Compound	Space group	System	experiment	Theory	Remark	Result
V3WSe8	Cm	-	-	r²SCAN+rVV10	-	volume 20.5 Å³ per atom
Ge2SiS4	P21/c	-	-	r²SCAN and r²SCAN+rVV10	-	highest polar longitudinal frequency 578 cm-1
manganous nitrate	Pa3̄	-	-	r²SCAN+U	-	nearest neighbours (N–O) 1.25 Å; nearest neighbours (Mn–O) 2.21 Å
Mn₂Ga₂Se₅	P3̄m1	temperature: 300 K	-	r²SCAN+rVV10	-	lattice thermal conductivity within one 100 nm grain (a) 2.9 W/(m K); lattice thermal conductivity within one 100 nm grain (b) 2.9 W/(m K); lattice thermal conductivity within one 100 nm grain (c) 0.41 W/(m K)
SrCa₂AsN	P4/mmm	-	-	r²SCAN	-	electron Frohlich coupling 1.33; electron polaron binding 39 meV; electron polaron mass 0.31 m_e; hole Frohlich coupling 1.39; hole polaron binding 40 meV; hole polaron mass 0.36 m_e
AgHg₂InS₄	I4̄2m	electron carriers	-	r²SCAN + SOC	The undoped crystal's own electrons and holes change the coefficient by 10 μV/K or more up to 10¹⁸ per cm³ at 600 K and up to 10¹⁹ at 900 K, and the second set's often at heavier doping and lower temperature too. Those values hang on the gap, and on giving electrons and holes the same relaxation time. r2SCAN usually makes a gap too narrow. HSE06 gives these bands a gap of 0.90 eV	highest power factor over relaxation time (300 K) 0.86 ×10¹⁰ W/(m K² s); highest power factor over relaxation time (600 K) 2.5 ×10¹⁰ W/(m K² s); highest power factor over relaxation time (900 K) 5.0 ×10¹⁰ W/(m K² s)
GdY₃V₄O₁₆	C222	temperature: 600 K	-	r²SCAN	-	median free path (heat carriers) 15 nm; median speed (heat carriers) 3.3 km/s; median lifetime (heat carriers) 3.6 ps
Ca2CuRuO6	P21/c	-	-	r²SCAN	-	rms displacement at 298 K (Ru, a) 0.058 Å; rms displacement at 298 K (Ru, b) 0.057 Å; rms displacement at 298 K (Ru, c) 0.058 Å; rms displacement at 298 K (O, a) 0.080 Å; rms displacement at 298 K (O, b) 0.082 Å; rms displacement at 298 K (O, c) 0.083 Å
ZnC₈O₄F₄·4H₂O	P1̄	-	-	r²SCAN and r²SCAN+rVV10	-	electronic permittivity 2.63; ionic permittivity 2.02; refractive index 1.62; birefringence 0.278; reflectance below the gap 0.056; electronic polarisability 22.5 Å³ per formula unit
Na(CH₄ON₂)Cl·H₂O	C2	-	-	r²SCAN+rVV10 and r²SCAN	-	elastic constant (C44) 8.5 GPa; elastic constant (C55) 11.6 GPa; elastic constant (C66) 6.2 GPa; elastic constant (C15) 11.4 GPa; elastic constant (C25) 1.3 GPa; elastic constant (C35) 3.7 GPa
orthorhombic tin(II) fluoride	-	positive charge carriers (holes)	-	r²SCAN + SOC	-	Seebeck coefficient at 900 K (doping 1e+18 per cm³) 697 μV/K; Seebeck coefficient at 900 K (doping 1e+19 per cm³) 499 μV/K; Seebeck coefficient at 900 K (doping 1e+20 per cm³) 304 μV/K; Seebeck coefficient at 900 K (doping 1e+21 per cm³) 131 μV/K
Sr2PdHfO6	P21/c	-	-	r²SCAN	-	rms displacement along one axis at 298 K (Sr) 0.083 Å; rms displacement along one axis at 298 K (Pd) 0.047 Å; rms displacement along one axis at 298 K (Hf) 0.054 Å; rms displacement along one axis at 298 K (O) 0.087 Å
NaBa₃NbO₆	R3̄c	-	-	r²SCAN	-	formation energy -2.92 eV per atom
Er₂Cu(SO₄)₂(TeO₃)₂	P1̄	temperature: 600 K	-	r²SCAN	-	lattice thermal conductivity (a) 1.5 W/(m K); lattice thermal conductivity (b) 1.1 W/(m K); lattice thermal conductivity (c) 1.1 W/(m K)
ZnInAlTeSe₃	P1	electron carriers	-	r²SCAN + SOC	-	highest power factor over relaxation time (with a coefficient of at least 100 microvolt per K, 300 K) 1.7 ×10¹⁰ W/(m K² s); highest power factor over relaxation time (with a coefficient of at least 100 microvolt per K, 600 K) 10 ×10¹⁰ W/(m K² s); highest power factor over relaxation time (with a coefficient of at least 100 microvolt per K, 900 K) 31 ×10¹⁰ W/(m K² s)
Heusler LuCu2In	Fm-3m	-	-	r²SCAN	-	phonon energy below which half of the resistivity at 77 K lies 9.1 meV
HP-bismuth trioxide	-	electron carriers	-	HSE06 + SOC	-	Seebeck coefficient at 900 K (doping 1e+18 per cm³) -519 μV/K; Seebeck coefficient at 900 K (doping 1e+19 per cm³) -324 μV/K; Seebeck coefficient at 900 K (doping 1e+20 per cm³) -156 μV/K; Seebeck coefficient at 900 K (doping 1e+21 per cm³) -84 μV/K
Sr₄Bi₆O₁₉	I23	-	-	r²SCAN + SOC	The undoped crystal's own electrons and holes change the coefficient by 10 μV/K or more up to 10¹⁹ per cm³ at 600 K and up to 10²⁰ at 900 K, and the second set's often at heavier doping and lower temperature too. Those values, of which some even have their sign reversed, hang on the gap, and on giving electrons and holes the same relaxation time. r2SCAN usually makes a gap too narrow. HSE06 gives these bands a gap of 1.57 eV; The holes are so heavy that they may hop rather than move in bands, which the calculation assumes	undoped Seebeck coefficient with scattering by density of states (600 K) -521 μV/K; undoped Seebeck coefficient with scattering by density of states (900 K) -333 μV/K
PrAgSn	P63mc	-	-	HSE	-	undoped carriers of each sign (300 K) 2.4e+20 per cm³; undoped carriers of each sign (600 K) 2.7e+20 per cm³; undoped carriers of each sign (900 K) 3.1e+20 per cm³
LiSr3NbO6	R-3c	-	-	r²SCAN	-	highest phonon frequency 733 cm-1; mean phonon frequency 283 cm-1; Debye temperature of the mean phonon frequency 543 K; widest phonon gap 40 cm-1; zero point energy 52.6 meV/atom; isochoric specific heat at 298 K 0.498 J/(g K)
lanthanum tungsten nitride	R3c	temperature: 300 K	-	r²SCAN	-	cubic forces at classical thermal displacements percent of harmonic 13; four phonon percent of heat carrying phonons scattering 6; tunnelling percent of conductivity 7
L10 CoPt	P4/mmm	-	-	GGA-PBEsol	-	current weighted mean free path at 300 K 32 nm; currents spin polarisation towards the majority 69 %
Ca₂CoReO₆	P2₁/c	-	-	PBEsol+U	-	electronic permittivity 8.36; ionic permittivity 13.8; refractive index 2.89; birefringence 0.278; reflectance below the gap 0.236; electronic polarisability 19.3 Å³ per formula unit
arsenic(V) sulfide	C2/c	-	As2S5 (amorphous): refractive index 2.2 (at 633 nm)	HSE	-	electronic permittivity 6.31; refractive index 2.51; birefringence 0.858; reflectance below the gap 0.185; electronic polarisability 26.9 Å³ per formula unit